| Crystal | Space group | Case | Functional | Remark | Result | experiment |
|---|---|---|---|---|---|---|
| Cd3S2Te | Cm | - | r2SCAN meta-GGA | - | CBM effective mass 0.12 m0 | - |
| ordered Cd$_{0.5}$Zn$_{0.5}$S | P$\bar{4}$m2 | - | DFT (PBEsol) | - | a-axis lattice constant 3.932 Å; cell length c 11.32 Å; crystal density 4.590 g/cm³; nearest-neighbor distance averaged over all atoms 2.403 Å; shortest center-to-vertex distance in the Cd coordination polyhedron 2.506 Å; longest Cd bond length in the first coordination shell 2.511 Å | - |
| C$_6$H$_8$I$_4$Hg$_2$N$_2$ | P$\bar{1}$ | - | optB88-vdW | doubtful: it includes the strain energy of another functional's geometry | formation enthalpy -0.24 eV/atom | - |
| C18H4Cl4As4S4 | P-1 | - | r2SCAN+D3(BJ) | - | longest H bond length in the first coordination shell 1.084 Å | - |
| Ba$_2$Au$_2$Sn | C2/c | - | SevenNet-0 (machine-learned potential) | - | formation enthalpy -0.78 eV/atom | - |
| Ru$_4$Co$_2$PdNi | Amm2 | - | r2SCAN meta-GGA | - | a-axis lattice constant 4.229 Å; lattice constant b 5.307 Å; cell length c 9.100 Å; crystal density 11.17 g/cm³; nearest-neighbor distance averaged over all atoms 2.557 Å | - |
| ScIr$_2$Cd | Fm$\bar{3}$m | - | r2SCAN meta-GGA | - | crystal density 13.53 g/cm³; nearest-neighbor distance averaged over all atoms 2.785 Å; a-axis lattice constant 6.431 Å; mean Cd-site bond distance (CN = 8) 2.785 Å | - |
| Ti$_6$W$_5$Al | Immm | -3% uniaxial strain along [100] | DFT (PBEsol) | - | density of states within about 0.4 eV of the Fermi energy 1.142 states/eV per atom; strain-induced change in total energy 6.245 meV/atom; uniaxial stress (tension positive) -3.642 GPa | - |
| Au5Zn4Ge | P4/mmm | at 8 GPa | rev-vdW-DF2 | - | calculated energy gap 0.00 eV | - |
| GdAgOSe | P4/nmm | - | r2SCAN meta-GGA | - | largest on-site spin moment 6.753 μB | - |
| TiNb$_4$C$_4$ | I4/m | +1% uniaxial strain along [110] | DFT (PBEsol) | - | density of states within about 0.2 eV of the Fermi energy 0.493 states/eV per atom; strain-induced change in total energy 1.496 meV/atom; uniaxial stress (tension positive) 3.955 GPa | - |
| Mg$_2$ZnHgSSe$_3$ | Pm | at 2 GPa | r2SCAN meta-GGA | - | harmonic average of the effective mass of holes over crystal directions 0.351 m0 | - |
| Mo$_3$VSe$_4$Te$_4$ | Pm | - | rMS-RPBEl | - | density of states within about 0.4 eV of the Fermi energy 0.371 states/eV per atom | - |
| RbMg$_4$Sb$_3$ | P4/mmm | +0.5% uniaxial strain along [001] | mTASK | - | CBM effective mass 0.41 m0 | - |
| Co$_4$NiAl$_5$ | P4/mmm | - | r2SCAN+rVV10 | - | average volume per atom 11.3 Å³/atom | - |
| Mg$_2$Sc$_2$Pt$_3$ | R$\bar{3}$m | +3% biaxial strain in the (0001) plane, other dimensions held | SCAN+rVV10 | - | density of states within about 0.2 eV of the Fermi energy 0.557 states/eV per atom; strain-induced change in total energy 26.49 meV/atom; avg. in-plane stress (+ = tension) 7.727 GPa | - |
| YbLa$_2$O$_4$I | P4/mmm | +3% biaxial strain in the (001) plane, other dimensions held | HSE06 hybrid DFT | 4f levels left out | calculated energy gap 4.03 eV | - |
| O1-NiO$_2$ | - | started as P-3m1 | DFT-LDA | - | formation enthalpy -0.98 eV/atom | - |
| Fe$_3$Ir$_2$Ni$_5$ | P3m1 | +1.5% uniaxial strain along [0001] | DFT (PBEsol) | - | mean ε$_{trans}$ -0.321 % | - |
| VNi$_5$ | Cmmm | +3% uniaxial strain along [001], other dimensions held | DFT (PBEsol) | - | calculated energy gap 0.00 eV | - |
| Heusler Co$_2$FeSi | - | - | r2SCAN meta-GGA | - | a-axis lattice constant 5.600 Å; crystal density 7.632 g/cm³; nearest-neighbor distance averaged over all atoms 2.425 Å | a = 5.64 Å (bulk) |
| Cu$_2$CdSiSe$_4$ | I$\bar{4}$2m | on the lattice of Cu2CdGeSe4 | r2SCAN meta-GGA | - | nearest-neighbor distance averaged over all atoms 2.399 Å; mean Si-site bond distance (CN = 4) 2.322 Å | - |
| FeCo$_2$Ni | I$\bar{4}$m2 | - | SevenNet-0 (machine-learned potential) | - | lowest optical phonon frequency at Γ (imaginary shown as negative) 148.7 1/cm | - |
| CoRhAu | P4/nmm | - | PBEsol+DMFT | - | highest long-lived on-site d-electron moment in the paramagnetic (PM) phase 1.158 μB; largest instantaneous d-shell magnetic moment 1.759 μB; mass enhancement factor 2.523 | - |